Ge$_{4}$La$_{6}$PdPt$_{3}$ (space group C2) by DFT-r2SCAN => density 8.459 g/cm^3, average nearest-neighbour interatomic distance 2.800 Å, lattice constant a 6.186 Å, lattice parameter b 18.63 Å, unit-cell edge length c 6.186 Å, cell angle beta (conventional cell) 90.97 degrees
CHf$_{2}$N$_{4}$ (space group P-3m1), (10-11) surface plane, 14.2 Å film by r2SCAN+D3(BJ)-ATM => surface energy γ 1.18 J m-2
ScPdGa (space group P-6m2), (11-20) surface, 13.1 Å film by r2SCAN+SOC => vacuum work function 4.35 eV
InGaAsSb (space group Pmn21), Pb substituting for Ga, 1 in 8 by DFT-HSE06 => calculated energy of the lowest unoccupied state relative to the highest occupied state 0.000 eV
Al3In9P2Sb10 (space group Cm) by DFT-HSE06 => calculated E$_{g}$ 0.64 eV
3R-MoS2 (space group R3m), Rh substituting for Mo, 1 in 16 by HSE06+D3(BJ) => calculated widest band gap in the vicinity of the Fermi level 0.773 eV, calculated energy of the lowest unoccupied state relative to the highest occupied state 0.773 eV, total spin moment m$_{s}$ of the cell 3 Bohr magnetons, largest on-site spin moment 0.565 Bohr magnetons
Co$_{6}$GeV (space group P4/mmm), neutral Co$_\text{V}$ center, 32-atom cell, from the pure elements by DFT-r2SCAN (remark: doubtful) => energy of formation 0.22 eV
FeIr$_{4}$Ru$_{4}$ (space group I4/mmm), (101) surface plane, 10.2 Å film by DFT-HSE06 => N(E) within ~0.2 eV of E$_{F}$ 0.688 states/eV per atom, electron spin polarization in an energy window around E$_{F}$ -4.61 %, largest on-site spin moment 3.461 Bohr magnetons
CaGa$_{3}$Zn (space group I-4m2), neutral V$_\text{Ga}$ center (5-fold site), 25-atom cell, from the pure elements by MACE-MPA-0 (machine-learned potential) => energy of formation 0.79 eV
Au$_{2}$BrI, S$_\text{I}$ center in a sheet, 1 in 9 by rMS-RPBEl (remark: doubtful) => ionization potential (IP) 4.71 eV
Sn$_{2}$SrTe$_{3}$ (space group Pmc2$_{1}$), neutral Ar$_\text{i}$ center, 24-atom cell, from the pure elements by optB86b-vdW (remark: doubtful: it includes the strain energy of another functional's geometry) => energy of formation 1.92 eV
AlMg$_{2}$Pd$_{5}$ (space group Pbam), (100) surface plane, 8.1 Å film by DFT-r2SCAN => N(E) within ~0.2 eV of E$_{F}$ 0.343 states/eV per atom
ThAsS (space group P4/nmm), (100) surface, 7.9 Å film by r2SCAN+SOC => calculated E$_{g}$ 0.60 eV
Ni2AlSi2Ge (space group P21) by SevenNet-l3i5 (machine-learned potential) => compression modulus 139 GPa
Ir$_{2}$TaTi$_{5}$ (space group P-4m2) by DFT-PBEsol => N(E) within ~0.4 eV of E$_{F}$ 1.157 states/eV per atom
Ca$_{2}$Pd$_{2}$Sr (space group P4/mbm), (100) surface plane, 15.8 Å film by DFT-HSE06 => N(E) within ~0.2 eV of E$_{F}$ 0.290 states/eV per atom